At the PET-OMat-S (machine-learned potential) level, ordered Mg₀.₃₇₅Zn₀.₆₂₅S₀.₁₂₅Se₀.₈₇₅ [#6] (-1.5% biaxial strain parallel to (010)) shows a strain energy of 3.334 meV per atom and an average in-plane stress (tensile positive) of -1.462 GPa.

At the optB88-vdW level, ordered GaTe₀.₂₅Se₀.₂₅S₀.₅ [#156] (uniaxially strained by -2% along [1-100]) shows a strain energy of 2.377 meV per atom and a uniaxial stress σ (positive in tension) of -1.586 GPa.

At the r2SCAN level, In₄Al₂P₃Sb₃ [#8] (uniaxially strained by +2.4% along [100]) shows a strain energy of 3.808 meV per atom and a uniaxial stress σ (positive in tension) of 1.829 GPa.

According to PBEsol, Na₂Be₃S₄ [#187] (-1.2% biaxial strain parallel to (0001)) has a strain energy of 3.208 meV per atom and an average in-plane stress (tensile positive) of -2.010 GPa.

According to MACE-MPA-0 (machine-learned potential), BaPbZr₂O₆ [#25] (uniaxially strained by -0.8% along [001]) has a strain energy of 0.500 meV per atom and a uniaxial stress σ (positive in tension) of -1.354 GPa.

At the rigid-ion Morse (force field) level, ordered Sn₀.₅Ge₀.₂₅Si₀.₂₅O₂ [#35] (biaxially strained by +2% in the (001) plane, cell otherwise fixed) shows a strain energy of 13.22 meV per atom and an average in-plane stress (tensile positive) of 9.589 GPa.

According to LDA, ordered In₀.₇₅Ga₀.₂₅Te₀.₅Se₀.₅ [#156] (uniaxially strained by +0.5% along [1-100]) has a strain energy of 0.134 meV per atom and a uniaxial stress σ (positive in tension) of 0.258 GPa.

At the LDA level, ordered Si₀.₅Ge₀.₅ [#166] (+2% biaxial strain parallel to (10-10)) shows a strain energy of 9.463 meV per atom and an average in-plane stress (tensile positive) of 3.527 GPa.

According to MACE-MPA-0 (machine-learned potential), WSiGe [#153] (uniaxially strained by +0.75% along [0001]) has a strain energy of 0.673 meV per atom and a uniaxial stress σ (positive in tension) of 2.032 GPa.

At the PBE+D3(BJ) level, CaSn2ZnO4 [I4mm] (+2% biaxial strain in the (001) plane) (remark: doubtful) shows a strain energy of 4.914 meV per atom.

According to PBE, SrLuCuS3 [Cmcm] (+3% biaxial strain in the (001) plane, other dimensions held) has a strain energy of 15.77 meV per atom and an average in-plane stress (tensile positive) of 3.856 GPa.

At the PET-OMAD-S (machine-learned potential) level, famatinite-type Cu₃AsSe₄ (+1.5% biaxial strain parallel to (100)) shows a strain energy of 1.919 meV per atom and an average in-plane stress (tensile positive) of 0.991 GPa.

According to SevenNet-l3i5 (machine-learned potential), ordered Hf₀.₅Zr₀.₅ [#187] (biaxially strained by +2% in the (0001) plane, cell otherwise fixed) has a strain energy of 10.97 meV per atom and an average in-plane stress (tensile positive) of 3.638 GPa.

At the PBE level, LiScCoH5 [P4/nmm] (+1.5% biaxial strain in the (001) plane) shows a strain energy of 1.392 meV per atom and an average in-plane stress (tensile positive) of 2.013 GPa.

According to SevenNet-0 (machine-learned potential), Cu2GaAlO4 [P-3m1] (+1% uniaxial strain along [11-20], other dimensions held) has a strain energy of 0.781 meV per atom and a uniaxial stress σ (positive in tension) of 2.290 GPa.

At the SCAN level, galena (PbS) [Fm-3m] (+1.2% uniaxial strain along [111]) shows a strain energy of 0.583 meV per atom and a uniaxial stress σ (positive in tension) of 0.679 GPa.